First-principles data

Sr2Rh5Sb4 [Fmmm], substitutional tin impurity at the antimony site, 1 in 12 by DFT (PBEsol) → density of states within about 0.4 eV of the Fermi level 0.532 states/eV per atom
IrCoPbO6 [P312], neutral oxygen vacancy, 27-atom cell by DFT-LDA → density of states within about 0.4 eV of the Fermi level 0.719 states/eV per atom, spin polarisation near the Fermi level -2.79 %, largest spin moment on one atom 0.352 μB
La2RuFeSi4 [Amm2], neutral Fe-on-Si antisite (site 2 of 4), 32-atom cell by r2SCAN meta-GGA (remark: doubtful) → density of states within about 0.4 eV of the Fermi level 0.531 states/eV per atom, spin polarisation near the Fermi level -5.22 %, net spin moment of the cell 5.111 μB, largest spin moment on one atom 2.658 μB
D022 niobium trialuminide, substitutional indium impurity at the aluminum site (site 2 of 2), 3.7% In by HSE06 hybrid DFT → density of states within about 0.4 eV of the Fermi level 0.129 states/eV per atom
Ge5Si2C9 [P1], substitutional tin impurity at the germanium site (site 2 of 5), 1 in 15 by r2SCAN+SOC → density of states within about 0.4 eV of the Fermi level 0.146 states/eV per atom
CaRhGe2 [C2/m] by MS-B86bl → density of states within about 0.4 eV of the Fermi level 0.484 states/eV per atom
MoRu2 [P3m1] by HSE06 hybrid DFT → density of states within about 0.4 eV of the Fermi level 0.699 states/eV per atom
TiCoSi [Pnma] by DFT-LDA → density of states within about 0.4 eV of the Fermi level 0.767 states/eV per atom
RhPd3As8 [R-3], In substituting for Pd, 1 in 6 by HSE06 hybrid DFT → density of states within about 0.4 eV of the Fermi level 0.259 states/eV per atom
Ca2InGaN2 [P4mm], neutral gallium vacancy, 24-atom cell by DFT (PBEsol) → density of states within about 0.4 eV of the Fermi level 0.327 states/eV per atom
Zr2NbPt9 [P4/mmm], neutral antisite niobium on the platinum sublattice (site 2 of 4), 24-atom cell by HISS → density of states within about 0.4 eV of the Fermi level 0.340 states/eV per atom
MgScTiS4 [Imma] by DFT-LDA → density of states within about 0.4 eV of the Fermi level 0.508 states/eV per atom, spin polarisation near the Fermi level 49.23 %, largest spin moment on one atom 0.777 μB
Ta2PtAl3 [R-3m] by HSE06 hybrid DFT → density of states within about 0.4 eV of the Fermi level 0.362 states/eV per atom
YTi2Rh2 [I4/mmm] by DFT (PBEsol) → density of states within about 0.4 eV of the Fermi level 0.898 states/eV per atom
Ba6PdAu2Ag [R3], neutral Au vacancy (next to 6 Ba and 1 Pd), 30-atom cell by HISS → density of states within about 0.4 eV of the Fermi level 0.613 states/eV per atom
Sc3ZnO [Pm-3m], neutral zinc vacancy, 40-atom cell by HSE06 hybrid DFT → density of states within about 0.4 eV of the Fermi level 0.528 states/eV per atom
V4SnC2Se [P-6m2], substitutional boron impurity at the carbon site, 1 in 8 by r2SCAN meta-GGA → density of states within about 0.4 eV of the Fermi level 0.699 states/eV per atom
Ti3In [Cmcm] by LAK → density of states within about 0.4 eV of the Fermi level 1.053 states/eV per atom
YbAu4 [C2/m], Cd substituting for Au, 1 in 24 by DFT (PBEsol) (remark: doubtful: two programs disagree under PBEsol) → density of states within about 0.4 eV of the Fermi level 3.178 states/eV per atom
palladium monosilicide [P4/nmm] by HSE06 hybrid DFT → density of states within about 0.4 eV of the Fermi level 0.208 states/eV per atom
Zr2Pd3Te10 [P-1] by rVV10 → density of states within about 0.4 eV of the Fermi level 0.498 states/eV per atom
Y4FeGa12 [Im-3m], neutral yttrium self-interstitial, 34-atom cell by HSE06 hybrid DFT → density of states within about 0.4 eV of the Fermi level 0.295 states/eV per atom, spin polarisation near the Fermi level -7.98 %, largest spin moment on one atom 2.569 μB
CrFeNi6 [P4/mmm], substitutional platinum impurity at the nickel site (next to 2 Cr, 2 Fe and 8 Ni), 1 in 24 by r2SCAN+rVV10 → density of states within about 0.4 eV of the Fermi level 0.830 states/eV per atom, spin polarisation near the Fermi level 11.32 %, net spin moment of the cell 38.38 μB, largest spin moment on one atom 3.231 μB
khatyrkite (Al2Cu), substitutional lithium impurity at the aluminum site, 25% Li by DFT (PBEsol) → density of states within about 0.4 eV of the Fermi level 0.293 states/eV per atom
Pd3AuBi6Sb2 [R-3] by HSE06 hybrid DFT → density of states within about 0.4 eV of the Fermi level 0.369 states/eV per atom
Ba2CaAu [R3m], Rb substituting for Ba (12-fold site), 25% Rb by MS-PBEl → density of states within about 0.4 eV of the Fermi level 0.926 states/eV per atom
BaPt4Si4 [I4/m] by HSE06 hybrid DFT → density of states within about 0.4 eV of the Fermi level 0.193 states/eV per atom
ScTi5Co6 [Immm], neutral antisite cobalt on the titanium sublattice (site 2 of 3), 24-atom cell by r2SCAN+rVV10 → density of states within about 0.4 eV of the Fermi level 0.478 states/eV per atom, spin polarisation near the Fermi level 55.28 %, net spin moment of the cell 11.12 μB, largest spin moment on one atom 2.025 μB
TaSi7C8 [Cm], neutral Ta-on-Si antisite (site 7 of 7), 32-atom cell by r2SCAN meta-GGA → density of states within about 0.4 eV of the Fermi level 0.217 states/eV per atom
Nb10Si7 [P-31m], neutral Nb vacancy (site 2 of 3), 34-atom cell by DFT (PBEsol) (remark: doubtful: the average over energy may be far from the value at the Fermi level itself, and can even change the other way) → density of states within about 0.4 eV of the Fermi level 0.511 states/eV per atom
Ni6AuIn4Bi [P-6m2], substitutional cadmium impurity at the indium site (site 2 of 3), 1 in 12 by r2SCAN meta-GGA → density of states within about 0.4 eV of the Fermi level 0.546 states/eV per atom
Ba5Sb3 [P6_3/mcm], neutral antimony vacancy, 32-atom cell by vdW-DF2 → density of states within about 0.4 eV of the Fermi level 0.567 states/eV per atom